Calculated properties

Task: estimate the DFT-HSE06 result for KSiH3S (#14).
Answer: formation energy -0.5 eV/atom

Q: What does DFT-r2SCAN give for CsGdRu4Si2As2 (#123)?
A: The formation energy is -0.7 eV/atom.

Task: estimate the DFT-r2SCAN result for CdGa2SiAs4 (I-42m).
Answer: formation energy -0.3 eV/atom

Task: estimate the DFT-r2SCAN result for La2SbS5 (#41).
Answer: formation energy -1.5 eV/atom

Task: estimate the optB86b-vdW result for Hf3Te2 (P4/mnc).
Answer: formation energy -0.6 eV/atom

Q: What does DFT-r2SCAN give for KYAu4 (#191)?
A: The formation energy is -0.6 eV/atom.

Task: estimate the DFT-r2SCAN result for Sn(AsO4)(OH)·H2O (#2).
Answer: formation energy -1.3 eV/atom

Q: What does DFT-r2SCAN give for V3Ge2Si4 (C222)?
A: The formation energy is -0.3 eV/atom.

Q: What does r2SCAN+rVV10 give for Zn11InTe8Se4 (#1)?
A: The formation energy is -0.6 eV/atom.

Q: What does DFT-r2SCAN give for Zr15Co13Bi15 (Imm2)?
A: The formation energy is -0.4 eV/atom.

Task: estimate the DFT-r2SCAN result for ScRe3Al8 (#191).
Answer: formation energy -0.2 eV/atom

Task: estimate the DFT-r2SCAN result for CoIr4Zn2SiB2 (#127).
Answer: formation energy -0.4 eV/atom